formula; symmetry; system; theory; remark; result
bixbyite In2O3; Ia-3; Rh on In's site, on the 8a site with 6 O neighbours at a mean 2.18 Å, in the growth that favours it most, with chemical potentials relative to the elements of -0.32 eV for Rh and -2.71 eV for In; r²SCAN with HSE06 band edges; not checked against measurements; "defect formation energy ΔH_D,q (q = +3, E_F = E_V) -2.80 eV; defect formation energy ΔH_D,q (q = +2, E_F = E_V) -2.48 eV; defect formation energy ΔH_D,q (q = +1, E_F = E_V) -1.62 eV; defect formation energy ΔH_D,q (q = 0, E_F = E_V) 0.05 eV; E_form (E_F at midgap) -0.32 eV"
wurtzite GaN; P63mc; Ca on Ga's site, in the growth that favours it most, with chemical potentials relative to the elements of -1.25 eV for Ca and -0.27 eV for Ga; r²SCAN with HSE06 band edges + a polaron self-interaction correction; "not converged with the cell's size; not checked against measurements"; defect formation energy ΔH_D,q (q = 0, E_F = E_V) 3.10 eV
HfZrO4; P-1; Y on Zr's site, an ordered alloy, in the growth that favours it most, with chemical potentials relative to the elements of -8.3 eV for Y and -9.04 eV for Zr; r²SCAN with HSE06 band edges; not checked against measurements; "defect formation energy ΔH_D,q (q = +1, E_F = E_V) 1.32 eV; defect formation energy ΔH_D,q (q = -1, E_F = E_V) 2.76 eV; E_form (E_F at midgap) 0.07 eV"
1T-HfS₂; -; interstitial Zn, growth conditions chosen to minimise the dopant's formation energy, Zn chemical potential -0.1 eV referenced to the element; r²SCAN+rVV10 with HSE06 band edges + a hydrogenic model with r²SCAN's band mass; "a lower state may be missing; not checked against measurements"; "defect formation energy ΔH_D,q (q = +1, E_F = E_V) -0.70 eV; defect formation energy ΔH_D,q (q = 0, E_F = E_V) 1.12 eV"
periclase (MgO); -; Mg-site Pd, optimal growth conditions for doping, Pd at 0 eV and Mg at -4.76 eV on a chemical-potential scale where the pure elements are 0; r²SCAN with HSE06 band edges; not checked against measurements; "defect formation energy ΔH_D,q (q = +2, E_F = E_V) -2.99 eV; defect formation energy ΔH_D,q (q = +1, E_F = E_V) -1.08 eV; defect formation energy ΔH_D,q (q = 0, E_F = E_V) 1.35 eV; defect formation energy ΔH_D,q (q = -1, E_F = E_V) 5.88 eV; defect formation energy ΔH_D,q (q = -2, E_F = E_V) 11.83 eV; E_form (E_F at midgap) 1.35 eV"
zincblende CdS; -; interstitial Mg, growth conditions chosen to minimise the dopant's formation energy, Mg chemical potential -1.74 eV referenced to the element; r²SCAN with HSE06 band edges; "a lower state may be missing; not checked against measurements"; "defect formation energy ΔH_D,q (q = +2, E_F = E_V) -1.87 eV; E_form (E_F at midgap) 0.24 eV"
ordered Ge₀.₂₅Si₀.₇₅; P-4m2, No. 115; interstitial H, chemically ordered alloy, growth conditions giving the lowest formation energy, Δμ(H) = -0.71 eV with respect to elemental H; r²SCAN with HSE06 band edges; "a lower state may be missing; not checked against measurements"; "defect formation energy ΔH_D,q (q = +1, E_F = E_V) 1.61 eV; defect formation energy ΔH_D,q (q = 0, E_F = E_V) 2.50 eV; defect formation energy ΔH_D,q (q = -1, E_F = E_V) 2.80 eV; E_form (E_F at midgap) 2.07 eV"
baddeleyite-type HfO₂; -; interstitial Al, growth conditions chosen to minimise the dopant's formation energy, Al chemical potential -0.35 eV referenced to the element; r²SCAN with HSE06 band edges; "a lower state may be missing; not checked against measurements"; "defect formation energy ΔH_D,q (q = +2, E_F = E_V) -4.02 eV; defect formation energy ΔH_D,q (q = +1, E_F = E_V) 0.19 eV"
polar orthorhombic O₂Zr; -; Zr-site K, optimal growth conditions for doping, K at -2.23 eV and Zr at -8.99 eV on a chemical-potential scale where the pure elements are 0; r²SCAN with HSE06 band edges; not checked against measurements; "defect formation energy ΔH_D,q (q = +3, E_F = E_V) 3.34 eV; defect formation energy ΔH_D,q (q = +2, E_F = E_V) 4.31 eV; defect formation energy ΔH_D,q (q = 0, E_F = E_V) 5.70 eV; defect formation energy ΔH_D,q (q = -1, E_F = E_V) 6.82 eV; defect formation energy ΔH_D,q (q = -3, E_F = E_V) 9.84 eV; E_form (E_F at midgap) 1.59 eV"
alpha-quartz SiO2; P3221; Zn on Si's site, in the growth that favours it most, with chemical potentials relative to the elements of -2.3 eV for Zn and -6.86 eV for Si; r²SCAN with HSE06 band edges; "not converged with the cell's size; an unsure finite-size correction; not checked against measurements"; defect formation energy ΔH_D,q (q = -2, E_F = E_V) 11.05 eV
rhombohedral Sb₂Te₃; R-3m, No. 166; Sb-site Ge, optimal growth conditions for doping, Ge at 0 eV and Sb at -0.14 eV on a chemical-potential scale where the pure elements are 0; r²SCAN+rVV10 with HSE06 band edges; "an unsure finite-size correction; not checked against measurements"; "defect formation energy ΔH_D,q (q = -1, E_F = E_V) 0.10 eV; E_form (E_F at midgap) -0.12 eV"
trigonal FOY; -; interstitial Ta, μ_i = μ_i(pure element) for every species; HSE06; "a lower state may be missing; an unsure finite-size correction; a hybrid suits this metal reservoir poorly; not checked against measurements"; defect formation energy ΔH_D,q (q = +5, E_F = E_V) -11.08 eV